amorphous In-Zn oxide (In:Zn = 1:5), Zn atom (bonded to 4 O; 2.79 Å from the defect) at an O vacancy holding two H (charge +2; as one H on metal and a hydroxyl; the missing O was bonded to 4 Zn; nearest metals Zn at 1.7 Å, Zn at 2.0 Å, Zn at 2.2 Å, Zn at 2.6 Å and In at 3.1 Å) by DFT-r2SCAN (remark: not checked against measurements; a learned potential made the glass; includes a lasting rearrangement of the glass; without the cell's charged background, about 0.2 eV higher per unit of positive charge; with the core hole its sign may differ) => initial-state Zn 1s binding-energy shift (relative to its element's mean in the defect-free film) 0.06 eV, initial-state Zn 1s binding-energy shift (relative to the same atom without the defect) -0.08 eV
amorphous Ga-Zn-O with Ga:Zn = 1:5, Zn atom (bonded to 4 O; to 5 O without the defect; 2.38 Å from the defect) at an O vacancy holding one H (charge -1; as H on metal; the missing O was bonded to 5 Zn; nearest metals Zn at 2.0 Å, Zn at 2.0 Å, Zn at 2.2 Å, Zn at 2.4 Å and Zn at 2.5 Å) by DFT-r2SCAN (remark: not checked against measurements; a learned potential made the glass; it may ionize in a larger cell; metals trap two of the electrons, and in HSE06 such forms are almost never as stable as charge +1; without the cell's charged background, about 0.2 eV higher per unit of positive charge; with the core hole its sign may differ) => initial-state Zn 1s binding-energy shift (relative to its element's mean in the defect-free film) 0.18 eV, initial-state Zn 1s binding-energy shift (relative to the same atom without the defect) 0.45 eV
amorphous In-Zn-O with In:Zn = 2:1, Zn atom (neighbours O at 1.97, 1.98 and 2.01 Å; H at 1.78 Å; nearest metal Zn at 3.00 Å; 1.78 Å from the defect) at an O vacancy with one H 2.7 Å away (charge -1; as H on metal; the missing O was bonded to 3 In and 1 Zn; the metals nearest to the vacant site are In at 1.5 Å, In at 2.1 Å, Zn at 2.2 Å, In at 2.4 Å and In at 3.7 Å) by DFT-r2SCAN (remark: not checked against measurements; a learned potential made the glass; it may ionize in a larger cell; metals trap two of the electrons, and in HSE06 such forms are almost never as stable as charge +1; without the cell's charged background, about 0.2 eV higher per unit of positive charge; with the core hole its sign may differ) => initial-state Zn 1s binding-energy shift (relative to its element's mean in the defect-free film) 0.64 eV, initial-state Zn 1s binding-energy shift (relative to the same atom without the defect) 0.39 eV
amorphous Ga-Zn-O with Ga:Zn = 1:2, Zn atom (bonded to 5 O; 3.15 Å from the defect) at interstitial H (charge +1; as a hydroxyl; nearest metals Zn at 2.5 Å, Ga at 2.5 Å, Zn at 2.6 Å, Zn at 2.9 Å and Zn at 3.1 Å) by DFT-r2SCAN (remark: not checked against measurements; a learned potential made the glass; without the cell's charged background, about 0.2 eV higher per unit of positive charge; with the core hole its sign may differ) => initial-state Zn 1s binding-energy shift (relative to its element's mean in the defect-free film) 0.27 eV, initial-state Zn 1s binding-energy shift (relative to the same atom without the defect) 0.08 eV